Simulation summary

Within HSE06 on r²SCAN geometries, an In atom (bonded to 4 O; to 5 O without the defect; 2.98 Å from the defect) at an O vacancy (charge +2; the missing O was bonded to 3 In; nearest metals In at 2.3 Å, In at 2.4 Å, In at 3.0 Å, Ga at 3.5 Å and In at 3.6 Å) in low-density a-InGaZnO4 (ρ = 5.53 g/cm³) (remark: such values missed their lab check, which had only other elements; a learned potential made the glass; includes a lasting rearrangement of the glass) is found to have a quadrupole coupling C_Q of ¹¹⁵In of -433 MHz.